DFT results

formula	system	functional	remark	spin population summed over all Al atoms [electrons]	spin population summed over all Mg atoms [electrons]	spin population summed over all O atoms [electrons]
θ-alumina	vacancy-Mg pair (V_Al–Mg_Al), charge -1, spin 3/2, on the Al site with 4 O at a mean 1.77 Å and the Al site with 6 O at a mean 1.93 Å, about Cs symmetry	PBEsol on HSE06 geometries	the ground state is unsure	-0.02	0.00	3.02